HSE06 with spin-orbit coupling run on Rb2Se3 (Cmc21) finished: E_g (HSE06+SOC) = 1.43 eV
HSE06 with spin-orbit coupling run on NbTe₅ (Cmcm, #63) finished: E_g (HSE06+SOC) = 0.00 eV, topological gap (HSE06) = 0.00 eV
HSE06 with spin-orbit coupling run on AgPtO2 (P2/m) finished: E_g (HSE06+SOC) = 1.74 eV, E_inv (HSE06, negative for inverted bands) = 2.07 eV
HSE06 with spin-orbit coupling run on chalcopyrite AgGaTe₂ finished: E_g (HSE06+SOC) = 1.02 eV, E_inv (HSE06, negative for inverted bands) = 1.02 eV
HSE06 with spin-orbit coupling, spins along c run on Cs₄Tl₂O (R-3m, #166), spins: c finished: E_g (HSE06+SOC) = 0.51 eV, E_inv (HSE06, negative for inverted bands) = 0.54 eV
HSE06 with spin-orbit coupling run on ScSe₃ (P2₁/m, #11) finished: E_g (HSE06+SOC) = 0.00 eV, topological gap (HSE06) = 0.00 eV
HSE06 with spin-orbit coupling run on PbBiO₂I (I4mm, #107) finished: E_g (HSE06+SOC) = 2.08 eV